Calculated properties

We ran RPBE on rescaled r2SCAN geometries on I trapped at a vacancy of Al in RuAl (Pm-3m) (I next to 8 Ru and 6 Al, including the vacancy's formation, I taken from I2 gas, removed Al referred to the pure element) (remark: not checked against measurements) and found that its solution energy without ZPE correction is 3.67 eV and its heat of solution with the ZPE correction calculated in r2SCAN is 3.70 eV.
When Ca-site-substituted CaTiO₃ in the perovskite structure (1 Cd per 8 f.u.) (stress-free, space group Pm, pseudocubic axes a ≤ b ≤ c) is calculated with LDA (remark: not checked against measurements; the perovskite cell's tilts and polarity may come from its cation order; includes local shifts around the defects), the average polar shift of Ti in the a direction is 0.000 Å, the mean polar off-centring of titanium along the b axis is 0.023 Å and the mean Ti polar displacement ⟨uc⟩ is 0.040 Å.
When gaseous GaH2(hmds) (name: (bis(trimethylsilyl)amido)dihydridogallium) is calculated with B2GP-PLYP-D3(BJ)//ωB97X-D3(BJ) (remark: not checked against measurements), the IP_ad is 8.02 eV, the adiabatic electron affinity EA_ad is 0.36 eV and the anion VDE is 1.43 eV.
We ran PBEsol ΔSCF on r2SCAN+rVV10 geometries on a C atom (bonded to 3 H and C) of intact adsorbed EtCOOH on p(2×2) asymmetric-dimer reconstruction of clean Ge(100) (coverage 0.78 per nm²) (remark: not checked against measurements) and found that its C 1s BE shift relative to the free EtCOOH molecule (C bonded to 3 H and C) is -0.83 eV.
When a substitutional Co impurity at the Dy site in cubic dysprosium oxide (on the 8a site with 6 O neighbours at a mean 2.28 Å) is calculated with r2SCAN, the unpaired electron count excluding 4f shells at charge +2 is 2, the unpaired electron count excluding 4f shells at charge +1 is 1, the unpaired electron count excluding 4f shells at charge 0 is 4, the unpaired electron count excluding 4f shells at charge -1 is 3 and the unpaired electron count excluding 4f shells at charge -2 is 2.
When an O atom (bonded to 3 In and 1 Ga; 2.93 Å from the defect) at an O vacancy with one H 2.9 Å away (charge -1; as H on metal; the missing O was bonded to 1 In, 1 Ga and 2 Zn; the metals nearest to the vacant site are Ga at 1.7 Å, In at 1.9 Å, Zn at 2.2 Å, Zn at 2.3 Å and In at 3.6 Å) in amorphous In-Ga-Zn oxide (In:Ga:Zn = 3:2:1) is calculated with r2SCAN (remark: such values missed their lab check; a learned potential made the glass; it may ionize in a larger cell; metals trap two of the electrons, and in HSE06 such forms are almost never as stable as charge +1), the oxygen-17 quadrupolar coupling C_Q is 1.32 MHz and the EFG tensor asymmetry is 0.21.
When the recoil ejection of S from the surface of S-modified Cu(111) (13.7 S nm⁻² added to the bare surface) (kick along the outward normal to the S atom, which has 4 S-Cu bonds to the surface and is outermost, 0.66 nm² cell at 0 K) is calculated with PBEsol on r2SCAN geometries (remark: the same calculation in r2SCAN missed its lab check on differences between elements' cohesive energies), the energy required to fully detach neutral S without re-optimisation of any atomic positions is 7.06 eV.
When a Si antisite on the Hf site next to the H interstitial in zircon-type hafnium silicate (charge +2, spin 1/2, about C1 symmetry, nucleus: Si with 5 O at 1.68 to 1.92 Å and 1 Si at 2.51 Å, part of the defect, 3.18 Å from the atom with the most spin) is calculated with r2SCAN on HSE06 geometries, the Voronoi atomic spin population ρ is -0.002 electrons.
When a substitutional Ti impurity at the Ge site in ordered Ge₀.₂₅Si₀.₇₅ (P4̄m2) (an ordered alloy) is calculated with r2SCAN, the Δr(Ti) from the lattice site, q = 0 is 0.09 Å.
When the band of the symmetric Si-C stretch of CH3 bonded to Si (one mode per cell) at the reacting site before the step O-H* + O-SiMe2(NMe2)* → (O)2SiMe2* + HNMe2 (earlier: SiMe2(NMe2)2 binds at O-H and loses NMe2 as HNMe2) on amorphous SiO₂ with 4.1 OH/nm² (1.5 nm² cell) is calculated with rev-vdW-DF2 (remark: such values missed their lab check in r2SCAN+rVV10; one small patch, and a learned potential made the glass; less sure, as it couples to atoms that were held), the harm. freq. is 697 cm⁻¹.
When a top Al atom (originally bonded to 6 F) carrying 1 acnac (the surface has 1 F fewer; acnac = 4-iminopent-2-en-2-olate) on 6-coordinate surface site on α-AlF₃(011̄2) (1.92 nm² cell) is calculated with r2SCAN+rVV10, the atoms-in-molecules (AIM) Bader charge of Al is 2.66 e, the overall QTAIM (Bader) charge of the ligands is -0.78 e, the Δz(Al), outward positive is -0.06 Å, the length of the shortest bond between Al and a surface atom is 1.79 Å and the number of bonds anchoring the aluminum atom to the surface that remain is 5.
We ran HSE06 on a substitutional Ga impurity at the In site next to a substitutional Mo impurity at the In site in bixbyite indium oxide (charge +2, spin 1/2, on the In site with 6 O at a mean 2.19 Å and the In site with 6 O at a mean 2.19 Å, about C1 symmetry, nucleus: Mo with 6 O at 1.82 to 2.21 Å, part of the defect and with the most spin) and found that its Voronoi atomic spin population ρ is 0.820 electrons, its Ns↑ − Ns↓ in the atom's PAW sphere is 0.003 electrons, its integrated d spin density inside the atomic PAW sphere is 0.758 electrons and its f component of the site's PAW-sphere spin magnetisation is 0.001 electrons.
We ran HSE06 on r2SCAN+rVV10 geometries on tetragonal (P42/nmc) HfO2 with Sc on 3.12% of the cation sites and V on 3.12% of the cation sites (stress-free, one quasi-random Hf30ScVO64 cell) (remark: the same calculation in r2SCAN+rVV10 missed its lab check) and found that its total energy relative to the ferroelectric orthorhombic phase (Pca21) is 38.5 meV per formula unit.
We ran ωB97X-D3(BJ) on the gas-phase formation of Al(C₂H₅)₂(CH₃) and Zn(C₂H₅)(CH₃) from Al(C₂H₅)(CH₃)₂ and Zn(C₂H₅)₂ via ligand exchange and found that its reacting Al-C bond length in reactant 1 is 1.96 Å, its Al-C Mayer BO (reacting bond, reactant 1) is 1.07, its net charge on the Al atom in reactant 1 by Hirshfeld partitioning is 0.58 e, its length of the reacting Zn–C bond in the second reactant is 1.96 Å, its Zn-C Mayer BO (reacting bond, reactant 2) is 0.97 and its Hirshfeld charge on Zn in the second reactant is 0.48 e.
We ran RPBE//rev-vdW-DF2 on N₂O* → NO* + N* on Rh(111) already carrying 9.9 × 10¹⁴ CO/cm² (1.01 nm² cell) (remark: the barrier may be too high, as the path starts above the reactants' lowest state; the barrier may be too low, as DFT didn't follow the whole path; an earlier saddle may be higher) and found that its reverse barrier height, Eb,rev, from products at infinite separation on the surface is 1.15 eV, its apparent activation energy relative to the gas-phase reactant is 1.26 eV and its change in apparent activation energy relative to the clean surface, both measured from the gas phase is 0.67 eV.
When the reactant complex of the gas-phase protolysis Nb(OH)F4 + H2O → Nb(OH)2F3 + HF (singlet) is calculated with ωB97M-V//ωB97X-D3(BJ) (remark: not checked against measurements), the relative enthalpy at 298 K (vs. separated reactants) is -75.4 kJ mol⁻¹.
We ran RPBE on In at the Σ7 (321)[-111] symmetric tilt grain boundary in bcc Mo (one solute atom per 0.93 nm²) (remark: only its sign in r2SCAN was checked against measurements) and found that its effect of solute on work of separation, per solute atom, Rice-Wang (positive = cohesion-enhancing, negative = embrittling), without solute rearrangement to other surface sites is -1.04 eV.
When gaseous SeH(SiMe3) (name: hydrido(trimethylsilyl)selenium) is calculated with G0W0@ωB97X-D3(BJ)//ωB97X-D3(BJ), the binding energy of occupied level 1, counted from the highest, with levels of like energy grouped is 8.9 eV, the binding energy of occupied level 2, counted from the highest, with levels of like energy grouped is 10.4 eV, the binding energy of occupied level 3, counted from the highest, with levels of like energy grouped is 11.3 eV, the binding energy of occupied level 4, counted from the highest, with levels of like energy grouped is 12.9 eV, the binding energy of occupied level 5, counted from the highest, with levels of like energy grouped is 13.8 eV and the binding energy of occupied level 6, counted from the highest, with levels of like energy grouped is 14.1 eV.
When NiAl thermal ALD on Al/Ni-terminated NiAl(110) using Ni(allyl)Cp followed by Al(C₂H₅)₃ (doses: 10 Pa for 2 s then 100 Pa for 10 s, with 5 s purges) is calculated with a mean-field microkinetic model on RPBE//rev-vdW-DF2 (worse than guessing on published processes) (remark: this model missed its lab check; the model has no sink for the precursor's carbon, so any that stays limits growth; no growth of NiAl, with solid C favoured; that may be false, as this functional puts deposition too far uphill), the net Al deposition per ALD cycle at 300 °C is 0.00 atoms/nm² and the net Ni deposition per ALD cycle at 300 °C is 0.00 atoms/nm².
When an In atom (bonded to 5 O; 3.96 Å from the defect) at an O vacancy (charge +2; the missing O was bonded to 3 In and 1 Ga; nearest metals In at 1.9 Å, In at 2.2 Å, Ga at 2.4 Å, In at 2.6 Å and In at 3.3 Å) in amorphous In-Ga oxide (In:Ga = 3:1) is calculated with r2SCAN (remark: such values missed their lab check, which had only other elements; a learned potential made the glass), the nuclear quadrupole interaction constant C_Q(¹¹⁵In) is 193 MHz and the EFG tensor asymmetry is 0.57.
When an As vacancy near the interface of Al2O3 on As-terminated GaAs(001) (9.4 Å into the GaAs from interface 1, the upper As-terminated (001) face of GaAs against Al2O3, at a site bonded to 4 Ga) is calculated with TASK (remark: one site in one model; a metastable level in HSE06; the defect moves or rebonds away from this site; not converged with the cell's size; the same calculation in HSE06 missed its lab check), the (-1/-2) charge transition level above the VBM of GaAs is 1.48 eV and the (-2/-3) charge transition level above the VBM of GaAs is 0.56 eV.
We ran LDA on a bilayer of GaSe-type Ga2SSe (S-Ga-Ga-Se from the bottom) on GaSe-type Ga2SSe (Se-Ga-Ga-S from the bottom) in AbbA AbbA stacking (sites lettered from the bottom, anions in capitals) (remark: not checked against measurements) and found that its relative energy with respect to AbbA BccB stacking is 59.09 meV per unit cell and its interlayer separation measured between the facing planes of atoms is 3.738 Å.
We ran rev-vdW-DF2 on Al(CH₃CH(CH₂)CH₃)3Cl* → Al(CH₃CH(CH₂)CH₃)2Cl* + CH₃CH(CH₂)CH₃* on the Al-terminated D0₂₃ ZrAl₃(110) surface (remark: the barrier may be too low, as DFT didn't follow the whole path) and found that its dTS(Al-C), breaking bond is 4.77 Å, its imaginary frequency of the transition state (magnitude, rigid slab) is 37 cm⁻¹, its total net Bader charge of the adsorbed species in the TS geometry is -0.97 e and its ΔZPE‡ (forward) is -0.03 eV.
When one Re atom on a free-standing octahedral (1T) PtS₂ monolayer missing one S atom from its upper face is calculated with HSE06+rVV10 on r2SCAN+rVV10 geometries (remark: the same calculation in r2SCAN+rVV10 missed its lab check; the saddle is unconfirmed), the saddle-point energy for passing through, measured from the free-atom limit is -0.82 eV.